Computed values

Task: estimate the r2SCAN+rVV10 result for BaBAsS4 (Pnma).
Answer: gap slope with pressure -33.0 meV/GPa, calculated gap slope with log volume 0.96 eV and hydrostatic bulk modulus 29.1 GPa

Q: What does r2SCAN+rVV10 give for KYCdCl6 (P-31c)?
A: The gap slope with pressure is 57.5 meV/GPa, the calculated gap slope with log volume is -0.96 eV, the calculated least direct gap slope with log volume is -0.96 eV and the hydrostatic bulk modulus is 16.6 GPa.

Q: What does r2SCAN+rVV10 give for Ba5P8 (C2/m)?
A: The gap slope with pressure is 61.5 meV/GPa, the calculated gap slope with log volume is -2.65 eV, the calculated least direct gap slope with log volume is 1.98 eV and the hydrostatic bulk modulus is 43.0 GPa.

Q: What does r2SCAN give for CaPdF5 (C2/c)?
A: The gap slope with pressure is -22.7 meV/GPa, the calculated gap slope with log volume is 1.71 eV, the calculated least direct gap slope with log volume is 1.15 eV, the log moment slope with log volume is 0.45 and the hydrostatic bulk modulus is 75.5 GPa.

Q: What does r2SCAN give for BiCoS (P213)?
A: The gap slope with pressure is -0.8 meV/GPa, the calculated gap slope with log volume is 0.08 eV, the calculated least direct gap slope with log volume is 0.15 eV and the hydrostatic bulk modulus is 109 GPa.

Q: What does r2SCAN give for Sr3Si8P14 (P21/c)?
A: The gap slope with pressure is -25.1 meV/GPa, the calculated gap slope with log volume is 1.40 eV, the calculated least direct gap slope with log volume is 0.32 eV and the hydrostatic bulk modulus is 55.8 GPa.

Task: estimate the r2SCAN+rVV10 result for C10H5BrCl2N2 (P21).
Answer: gap slope with pressure -143 meV/GPa, calculated gap slope with log volume 1.77 eV, calculated least direct gap slope with log volume 1.75 eV and hydrostatic bulk modulus 12.4 GPa

Task: estimate the r2SCAN result for MnCu2GeTe2S2 (C2).
Answer: gap slope with pressure 33.4 meV/GPa, calculated gap slope with log volume -2.08 eV, calculated least direct gap slope with log volume -2.08 eV, log moment slope with log volume 0.11 and hydrostatic bulk modulus 62.5 GPa